First-principles data

[r2SCAN+rVV10] amorphous tantalum bismuth titanium barium oxide (Bi/(Ta+Bi+Ti+Ba) = 0.19, Ti/(Ta+Bi+Ti+Ba) = 0.16, Ba/(Ta+Bi+Ti+Ba) = 0.07) (remark: a learned potential made the glass): harmonic heat capacity (100 K) = 0.137 J/(g K), harmonic heat capacity (150 K) = 0.196 J/(g K), harmonic heat capacity (200 K) = 0.241 J/(g K), harmonic heat capacity (250 K) = 0.275 J/(g K), harmonic heat capacity (300 K) = 0.301 J/(g K), harmonic heat capacity (400 K) = 0.334 J/(g K)
[r2SCAN+rVV10] amorphous silicon phosphorus oxide (P/(Si+P) = 0.17) (remark: a learned potential made the glass): harmonic heat capacity (500 K) = 0.965 J/(g K), harmonic heat capacity (600 K) = 1.03 J/(g K)
[r2SCAN+rVV10] amorphous SiC9 (density 3.299 g/cm³) (remark: a learned potential made the glass; the glass is under strong stress): harmonic heat capacity (100 K) = 0.0745 J/(g K), harmonic heat capacity (150 K) = 0.189 J/(g K), harmonic heat capacity (200 K) = 0.333 J/(g K), harmonic heat capacity (250 K) = 0.490 J/(g K), harmonic heat capacity (300 K) = 0.646 J/(g K), harmonic heat capacity (400 K) = 0.922 J/(g K)
[r2SCAN+rVV10] amorphous Sb–Te (59 at.% Sb and 41 at.% Te) (remark: a learned potential made the glass): harmonic heat capacity (500 K) = 0.199 J/(g K), harmonic heat capacity (600 K) = 0.200 J/(g K)
[r2SCAN+rVV10] amorphous Ge–Si–Te–S (22 at.% Ge, 24 at.% Si, 6 at.% Te and 48 at.% S) (remark: a learned potential made the glass): harmonic heat capacity (100 K) = 0.266 J/(g K), harmonic heat capacity (150 K) = 0.350 J/(g K), harmonic heat capacity (200 K) = 0.406 J/(g K), harmonic heat capacity (250 K) = 0.443 J/(g K), harmonic heat capacity (300 K) = 0.468 J/(g K), harmonic heat capacity (400 K) = 0.498 J/(g K)
[r2SCAN+rVV10] amorphous Ge40In14Se46 (remark: a learned potential made the glass): harmonic heat capacity (100 K) = 0.219 J/(g K), harmonic heat capacity (150 K) = 0.259 J/(g K), harmonic heat capacity (200 K) = 0.278 J/(g K), harmonic heat capacity (250 K) = 0.287 J/(g K), harmonic heat capacity (300 K) = 0.293 J/(g K), harmonic heat capacity (400 K) = 0.298 J/(g K)
[r2SCAN] amorphous Fe–Ta (89 at.% Fe and 11 at.% Ta) (remark: a learned potential made the glass; some cells are partly ordered): harmonic heat capacity (100 K) = 0.199 J/(g K), harmonic heat capacity (150 K) = 0.266 J/(g K), harmonic heat capacity (200 K) = 0.299 J/(g K), harmonic heat capacity (250 K) = 0.317 J/(g K), harmonic heat capacity (300 K) = 0.328 J/(g K), harmonic heat capacity (400 K) = 0.339 J/(g K)
[r2SCAN+rVV10] amorphous SiYBON (21.5 at.% Si, 11.6 at.% Y, 8.3 at.% B, 30.5 at.% O and 28.2 at.% N) (remark: a learned potential made the glass): harmonic heat capacity (100 K) = 0.206 J/(g K), harmonic heat capacity (150 K) = 0.325 J/(g K), harmonic heat capacity (200 K) = 0.428 J/(g K), harmonic heat capacity (250 K) = 0.513 J/(g K), harmonic heat capacity (300 K) = 0.584 J/(g K), harmonic heat capacity (400 K) = 0.689 J/(g K)
[r2SCAN+rVV10] amorphous Sn52Zn32W16 oxide (remark: a learned potential made the glass): harmonic heat capacity (500 K) = 0.445 J/(g K), harmonic heat capacity (600 K) = 0.460 J/(g K)
[r2SCAN+rVV10] amorphous aluminum silicon barium strontium oxide (Si/(Al+Si+Ba+Sr) = 0.16, Ba/(Al+Si+Ba+Sr) = 0.08, Sr/(Al+Si+Ba+Sr) = 0.05) (remark: a learned potential made the glass): harmonic heat capacity (100 K) = 0.226 J/(g K), harmonic heat capacity (150 K) = 0.362 J/(g K), harmonic heat capacity (200 K) = 0.477 J/(g K), harmonic heat capacity (250 K) = 0.572 J/(g K), harmonic heat capacity (300 K) = 0.649 J/(g K), harmonic heat capacity (400 K) = 0.756 J/(g K)
[r2SCAN+rVV10] amorphous (Hf0.78Zr0.22)O2 (remark: a learned potential made the glass): harmonic heat capacity (100 K) = 0.122 J/(g K), harmonic heat capacity (150 K) = 0.184 J/(g K), harmonic heat capacity (200 K) = 0.233 J/(g K), harmonic heat capacity (250 K) = 0.270 J/(g K), harmonic heat capacity (300 K) = 0.296 J/(g K), harmonic heat capacity (400 K) = 0.330 J/(g K)
[r2SCAN+rVV10] amorphous Si55Sr24Na21 oxide (remark: a learned potential made the glass): harmonic heat capacity (500 K) = 0.790 J/(g K), harmonic heat capacity (600 K) = 0.829 J/(g K)